Computed values

We ran HSE06, on the structure from r²SCAN, of the electrons alone, at long wavelengths on AuCs2PO4 (C2/m) and found that its HSE06 refractive index is 1.579 and its optical birefringence from the HSE06 hybrid functional is 0.092.

When baddeleyite-type TiO2 (P21/c) is calculated with HSE06, on the structure from r²SCANh, of the electrons alone, at long wavelengths, the HSE06 refractive index is 2.469 and the optical birefringence from the HSE06 hybrid functional is 0.108. Experimentally, TiO2 (anatase, I41/amd) has a refractive index of 2.52 (mean index). Experimentally, TiO2 (rutile, P42/mnm) has a size of the birefringence of 0.287 (at 589 nm).

We ran HSE06, on the structure from r²SCANh, of the electrons alone, at long wavelengths on KHI2 (P21/m) and found that its HSE06 refractive index is 1.723 and its optical birefringence from the HSE06 hybrid functional is 0.416.

When V3CrCa4O12 (P-1) is calculated with HSE06, on the structure from r²SCAN+U, of the electrons alone, at long wavelengths, the HSE06 refractive index is 2.456 and the optical birefringence from the HSE06 hybrid functional is 0.094.

When Ru2SiO4 (Fd-3m) is calculated with HSE06, on the structure from r²SCANh, of the electrons alone, at long wavelengths, the HSE06 refractive index is 2.287 and the optical birefringence from the HSE06 hybrid functional is 0.000.